With DD-r2SCAN, we obtain for Be on B's site next to a vacancy of N in BN [F-43m] (in its lowest form at each charge) (remark: not checked against measurements) a relaxation volume (charge +2, Fermi level at the valence band top) of 6.0 Å³, a relaxation volume (charge +2, Fermi level at the conduction band bottom) of 7.2 Å³, a slope of the formation energy with tensile biaxial strain in the (001) plane (charge +2, Fermi level at the valence band top) of -243 meV/%, a slope of the formation energy with tensile strain under uniaxial stress along [110] (charge +2, Fermi level at the valence band top, minimum over orientations) of -161 meV/% and a slope of the formation energy with tensile strain under uniaxial stress along [110] (charge +2, Fermi level at the valence band top, maximum over orientations) of -84 meV/%. Calculations on the elementary step H2* → 2 H* on the Al/Co-terminated (110) surface of CoAl bearing 7.7 preadsorbed Cl per nm² (supercell area of 0.91 nm²) with RPBE//rev-vdW-DF2 (remark: it may split as it lands; the program warned about an electronic state) yield an activation barrier from the adsorbed reactant of 1.41 eV. With ωB97M-V//r2SCAN+rVV10, we obtain for the etch step (*CH2)(*O)2SiF + HF(g) + NH3(g) → (*O)2SiF2 + *CH3 + NH3(g) (HF breaking the Si-C back bond, with NH3 as the proton's relay; CH2 in place of one of the site's O neighbours) on hydroxylated α-cristobalite SiO2(101) with 4.9 single silanols per nm² (1.63 nm² supercell) (remark: r2SCAN+rVV10 missed its lab check on barriers) an activation barrier (from the adsorbed state) of 2.26 eV, a transition-state energy (relative to the separated reactants) of 0.87 eV and a reverse barrier (from the adsorbed products) of 1.92 eV. Calculations on a vacancy of O next to interstitial H in ZrSiO4 [I41/amd] (charge 0, spin 1/2, about Cs symmetry, nucleus: Zr with 7 O at 2.09 to 2.30 Å and 1 H at 2.36 Å, 3.76 Å from the atom with the most spin) with DD-PBE0 on HSE06 geometries (remark: this charge is never the stable one) yield a net spin on the atom (in its Voronoi cell) of 0.135 electrons. Calculations on the reaction cyclo[CCHCH(O)CHCH]* → CHCCHCHCHO* on Pt(111) with harmonic transition-state theory on rev-vdW-DF2 (remark: this method missed its lab check on barriers) yield a log10 of the forward rate constant in s⁻¹ (200 °C) of 5.7, a log10 of the forward rate constant in s⁻¹ (300 °C) of 7.2, a log10 of the forward rate constant in s⁻¹ (400 °C) of 8.2 and a log10 of the backward rate constant in s⁻¹ (300 °C) of 1.0. With r2SCAN ΔSCF on r2SCAN+rVV10 geometries, we obtain for an N atom (bonded to 2 C and Hf) of intact adsorbed HfCp(NMe2)3 on clean RuAl(110) (adsorbed at a surface density of 1.00 × 10¹⁴ per cm²) (remark: not checked against measurements; partly dissociated, with a bond stretched by over 18%; at best metastable, as a reacted form is lower) an initial-state part of the N 1s shift (relative to N bonded to 2 C and Hf in gaseous HfCp(NMe2)3, a mean over 3 such atoms, after adding the adsorbate-free surface's work function) of 1.21 eV. Calculations on interstitial H near the interface of amorphous Al2O3 on monolayer WSe2 (3.3 Å into the amorphous Al2O3 from interface 2, bonded to 1 O at charge +1, bonded to 2 Al at charge -1, Fermi level at the VBM of monolayer WSe2, against H2 molecules) with HSE06+D3(BJ) (remark: one site in one model; not checked against measurements) yield a formation energy (charge -1) of 1.42 eV. Calculations on S solute at the 52.2° asymmetric Σ75 (3 -4 0)/(2 -11 10) boundary in NiAl (CsCl structure) (lowest-energy structure located, 3.25 solutes per nm²) with DFT-PBEsol (remark: not checked against measurements; the solute changed the boundary's structure; counted from an added atom in the bulk, though it's lower there on a host's site) yield a segregation energy from an interstitial site in bulk NiAl (negative if bound) (mean per solute atom) of -4.30 eV. With rev-vdW-DF2, we obtain for the reaction Si3H8* + Br* → SiH3SiH2SiH2* + HBr* on Si-terminated tetragonal MoSi2(112) precovered with 6.5 Br per nm² (1.24 nm² cell) (remark: not checked against measurements; the surface itself rearranges; the layer rearranges into a higher form than its reference, and a lower one may exist; the layer has a lower arrangement that the search missed) a reaction energy (each species adsorbed separately) of 0.93 eV. Calculations on an O atom (bonded to 3 In; 3.24 Å from the defect) at interstitial H (charge -1; as a hydroxyl; nearest metals Ga at 2.6 Å, Ga at 2.6 Å, In at 2.6 Å, Ga at 2.6 Å and In at 2.7 Å) in amorphous mixed oxide of indium, gallium and zinc in the atomic proportions 3:2:1 with LAK on r2SCAN geometries (remark: such values missed their lab check; a learned potential made the glass; it may ionize in a larger cell; metals trap two of the electrons, and in HSE06 such forms are almost never as stable as charge +1) yield a quadrupole coupling C_Q of ¹⁷O of 3.91 MHz. With ωB97M-V//r2SCAN+rVV10, we obtain for GeH4 over fluorinated rutile TiO2(110) bearing F at 5.2 nm⁻² in terminal and 5.2 nm⁻² in bridging sites (0.87 intact molecules per nm²) (remark: not checked against measurements; depends on the slab's thickness; the surface is metastable, as it has a lower form; at best metastable, as a reacted form is lower in r2SCAN+rVV10) an adsorption energy (negative if bound) of -0.20 eV. Calculations on a Zn atom (bonded to 4 O; 3.21 Å from the defect) at an O vacancy (charge 0; the missing O was bonded to 2 In and 1 Zn; nearest metals In at 1.9 Å, Zn at 2.3 Å, Zn at 2.6 Å, In at 2.7 Å and Zn at 3.2 Å) in amorphous In-Ga-Zn oxide (In:Ga:Zn = 2:1:2) with LAK on r2SCAN geometries (remark: such values missed their lab check; a learned potential made the glass; it may ionize in a larger cell) yield a quadrupole coupling C_Q of ⁶⁷Zn of -24.9 MHz.